Simulation summary

r2SCAN+U gives CuMg2TeO6 (P1, #1) a mean Bader charge (Cu) of 1.28 e, a mean Bader charge (Mg) of 1.76 e, a mean Bader charge (Te) of 3.40 e and a mean Bader charge (O) of -1.37 e.
DFT-r2SCAN predicts that MgTi4S8 (R-3m, #166) has a mean Bader charge (Mg) of 1.71 e, a mean Bader charge (Ti) of 1.81 e and a mean Bader charge (S) of -1.12 e.